Simulation summary

* SiO2/Si(001) interface at a compressive biaxial strain of 1.5%, Si atom (bonded to 1 O at 1.65 Å and 3 Si at 2.35 to 2.54 Å; 1.4 Å from the defect's centre; 0.9 Å into the Si from the interface) at an O vacancy (charge 0; 0.4 Å into the Si from the interface) in a stack: r²SCAN ΔSCF on HSE06 geometries (remark: atoms' shifts narrowly missed their lab check; one small model of the interface; the frozen core made Si's shifts 12% too large in test molecules) core-level Si 2p binding-energy shift (relative to the same atom without the defect) -0.60 eV
* Al (Fm-3m), interstitial N at the intrinsic stacking fault on (111): PBEsol on rescaled r²SCAN geometries (VASP) (remark: not checked against measurements) segregation energy (on the lowest site in the fault, negative if bound) -0.040 eV
* bare TiN(100), reaction MoCl5 → MoCl4* + Cl* at a full inhibitor layer of hexanethiol (bound by HexSH → C6H13S* + ½ H2; 5.6 per nm²), less one molecule per cell,, 1.78 nm² cell, gas at 10 Pa: transition-state theory on r²SCAN+rVV10 (remark: not checked against measurements; from a constrained structure, not a true saddle; other bonds change too; the inhibitors move aside, over an unknown barrier; the top may be a constrained point on the way into the layer; with estimated vibrations) log10 of the reverse rate constant in s⁻¹ (400 °C) -7.6
* electron-induced dipolar dissociation of gaseous WF3Cl into Cl⁻ and WF3⁺: PBE0-D3(BJ)//ωB97X-D3(BJ) (remark: not checked against measurements; a ground state's spin is unsure) thermochemical threshold energy at 0 K 8.71 eV
* aqueous GeH2(OH)-SiH3 + HF2⁻ reaction (Ge–Si cleavage, SiGe cluster model), 3 additional explicit water molecules, 1 M etchant, direct pathway without adduct formation: PBE0-D3(BJ)/SMD//B3LYP-D4 (remark: this method missed its lab check; ωB97M-V's barriers for Ge and SiGe are far above those from measured etch rates) Gibbs energy barrier at 25 °C (largest rise from the reactants or any minimum reached first) 143.1 kJ/mol, log10 of the Eyring rate per bond in s⁻¹ (25 °C, 1 mol/L of etchant) -12.3
* Sc-doped rocksalt AlN with 37.5% of the cation sites substituted, no applied stress, one SQS realization with cell contents Al30Sc18N48: r²SCAN+rVV10 effective coordination number of Al 5.9, mean bond length of Al 2.076 Å, effective coordination number of Sc 5.9, mean bond length of Sc 2.165 Å, effective coordination number of N 5.8, mean bond length of N 2.105 Å
* gaseous InMe(OMe)2, name: dimethoxo(methyl)indium: ωB97M-V//ωB97X-D3(BJ) In 5p share of the extra electron's orbital in the relaxed anion 34 %, In 5s share of the extra electron's orbital in the relaxed anion 29 %, O 2p share of the extra electron's orbital in the relaxed anion 13 %, C 2p share of the extra electron's orbital in the relaxed anion 10 %, share of the extra electron's orbital in the relaxed anion that lies outside the free atoms' occupied shells 8 %, root-mean-square radius of the extra electron's orbital in the relaxed anion 2.1 Å
* Ru(0001) (clean surface), surface Ru atom (bonded to 9 Ru, and to Cl of the adsorbate; level with the adsorbate-free surface's top heavy atom; one of 2 alike) beside intact adsorbed HfCl4, adsorbed at a surface density of 0.99 × 10¹⁴ per cm²: RPBE ΔSCF on r²SCAN+rVV10 geometries (remark: its lab check passed, but had no case like this) core-level Ru 3d5/2 binding energy (from the Fermi level, calibrated to one measured line) 279.79 eV, core-level Ru 3d5/2 binding-energy shift (relative to the substrate's own line) -0.21 eV
* gaseous Zr(SH)2, name: bis(sulfanyl)zirconium: ωB97M-V//ωB97X-D3(BJ) (remark: the singlet is spin-contaminated, so the true gap may differ much; a ground state's spin is unsure) electronic energy of the singlet relative to the triplet 0.02 eV
* T-phase (P42/nmc) Hf0.5Zr0.5O2 (112) film with 8 layers of metal ions and vacuum on both sides, indexing basis (a, b, c) = (3.6, 3.6, 5.2) Å, interleaved Hf and Zr planes, 2×1 surface mesh, both faces bare: LDA on r²SCAN+rVV10 geometries (remark: not checked against measurements; it may have no barrier to the lower form; only metastable) surface energy (mean of both faces) 1.88 J/m², energy relative to the bulk monoclinic (P21/c) phase 623.7 meV per cation, magnitude of the difference between its faces' vacuum levels 0.00 eV
* a-SiO2, one H2 molecule, lowest-energy interstitial site of one cell, centre 3.22 Å from the nearest pristine host atom, shortest contact with the host H···O 2.97 Å, static configuration: r²SCAN+rVV10 (remark: a learned potential made the glass) Bader charge of the molecule 0.00 e, bond length in the molecule 0.746 Å, largest displacement of an atom of the glass 0.03 Å, strain energy of the glass 0.00 eV
* reaction Hf(N(CH3)2)N* → Hf(N(CH3)2)* + N* on Hf/N-terminated HfN(100): harmonic transition-state theory on RPBE//rev-vdW-DF2 (remark: the program warned about an electronic state; the saddle has no imaginary mode on a rigid slab) log10 of the forward rate constant in s⁻¹ (200 °C) -15.6, log10 of the forward rate constant in s⁻¹ (300 °C) -10.4, log10 of the forward rate constant in s⁻¹ (400 °C) -7.0, log10 of the backward rate constant in s⁻¹ (300 °C, per site at unit coverages) 13.1
* bare, unpassivated amorphous InGaZnO4, surface Ga atom (bonded to 3 O; 2.5 Å below the adsorbate-free surface's top heavy atom) beside reacted Si2H6 (split into H3OSi (with O from the slab, with no bond to the surface) and SiH3 (on O)), adsorbed at a surface density of 0.86 × 10¹⁴ per cm²: HSE06 ΔSCF on r²SCAN+rVV10 geometries (remark: its lab check passed, but had no case like this; one small patch, and a learned potential made the glass; other products may be lower) core-level Ga 2p3/2 binding-energy shift (relative to the substrate's own line) -0.17 eV
* amorphous In-Zn-O with In:Zn = 1:2, metal with a share of the trapped electrons at an O vacancy holding one H (charge -1; with two electrons trapped on metals): HSE06 ΔSCF on r²SCAN geometries (remark: not checked against measurements; a learned potential made the glass; without the cell's charged background, about 0.2 eV higher per unit of positive charge; most sites may ionize in a larger cell; most sites are probably less stable than at charge +1) core-level In 3d binding-energy shift (relative to its element's mean in the defect-free film, mean over 7 sites where that is In) -0.47 eV, core-level In 3d binding-energy shift (relative to its element's mean in the defect-free film, lowest of 7 sites where that is In) -0.81 eV, core-level In 3d binding-energy shift (relative to its element's mean in the defect-free film, highest of 7 sites where that is In) -0.08 eV
* the reaction CH3CCH2* → CH2CCH2* + H* on N-terminated ε-TaN(10-11): rev-vdW-DF2 C-H distance in the transition state (breaking bond) 1.61 Å, magnitude of the transition state's imaginary frequency (rigid slab) 941 cm-1, net Bader charge on the adsorbate in the transition state -1.38 e, zero-point correction to the forward barrier -0.13 eV
* cubic Ag (Fm-3m), Cl atom adsorption on the (111) surface, unreconstructed, with the B step (close-packed, with a triangular microfacet), on the vicinal (332) surface with terraces 13.2 Å wide, one Cl per 8.6 Å of step, with Cl at the step, bonded to 1 Ag of the step's edge and 1 Ag of the terrace: DFT-PBEsol height above the unrelaxed step edge 0.14 Å, offset from the unrelaxed step edge towards the lower terrace 2.40 Å, shortest Cl-Ag distance 2.49 Å